Calculated properties

GGA-PBEsol gives the band of the symmetric C-H stretch of CH3 bonded to Si (3 modes per cell) at the reacting site before the step O-SiMe3* + ZnEt2 → O-ZnEt* + SiMe3Et (earlier: SiMe3(NMe2) binds at O-H and loses NMe2 as HNMe2) on (101) surface of α-cristobalite SiO₂ with 4.9 Q³ silanols/nm² (cell area 1.6 nm²) a mean length of the stretching bonds of 1.104 Å.